Computed values

KMgAlBr₆ (P3̄1c) by r2SCAN+rVV10 -> d_NN(Al–Br) 2.51 Å, d_NN(Mg–Br) 2.66 Å, d_NN(K–Br) 3.21 Å
NbNi12Al3 (P4/mmm) by r2SCAN -> Bader partial charge averaged over Nb sites 1.28 e, Bader partial charge averaged over Ni sites -0.61 e, Bader partial charge averaged over Al sites 2.01 e